## Cd4SnGeSi2N8 (P1)
PBEsol results
crystallographic density D_x: 6.461 g/cm³
avg. NN distance r_NN: 1.911 angstrom
cell parameter a: 5.424 angstrom
unit-cell edge length b: 5.588 angstrom
c: 6.862 angstrom
average nearest-neighbor distance at the 4-coordinate Cd site: 2.265 angstrom

## GaS, sheet
PBEsol results
min. optical phonon freq. at Γ (imag. as negative): 67.12 1/cm